Task: estimate the HSEsol result for the (001) surface of Pd8InSn2 (Immm) (18.2 Å film) (remark: doubtful).
Answer: electronic DOS in a window of about ±0.2 eV centered on the Fermi energy 0.259 states/eV per atom